1. Cd3SSeTe in Cm: SevenNet-0 (machine-learned potential) modulus of rigidity (Hill average) 11.89 GPa, Young's modulus E in the Hill approximation 32.49 GPa, ν (Hill average) 0.366, polycrystalline longitudinal sound velocity 3.288 km/s, speed of sound (shear waves, polycrystal) 1.510 km/s, θD^el 162.0 K
2. CaZr2SeO8 in Cmmm: MACE-MPA-0 (machine-learned potential) modulus of rigidity (Hill average) 71.14 GPa, Young's modulus E in the Hill approximation 185.7 GPa, ν (Hill average) 0.305, polycrystalline longitudinal sound velocity 7.351 km/s, speed of sound (shear waves, polycrystal) 3.893 km/s, θD^el 555.8 K